When the band of the Si-O stretch of OH bonded to Si (the lower in wavenumber of 2 such; 3 modes per cell) at the reacting site before the step O-H* + HfCl4 → O-HfCl3* + HCl on α-quartz SiO2(10-10) surface with 7.6 vicinal silanols/nm² (computational cell 1.3 nm² in area) is calculated with PBEsol (remark: not checked against measurements), the IR intensity per cell with the field normal to the surface is 18 km/mol.
We ran PBEsol on the band of the wag of NH2 bonded to Si (the lower in wavenumber of 2 such; one mode per cell) at the reacting site after the step N-H* + MoO2Cl2 → N-MoO2Cl* + HCl on Si(100)-(2×1):H,NH2 (one of each per dimer, NH2 at the same end of every dimer in a row) (computational cell 1.2 nm² in area) (remark: not checked against measurements; the product may have lower forms; rough, from few k-points) and found that its IIR per cell (in-plane, x + y) is 26 km/mol.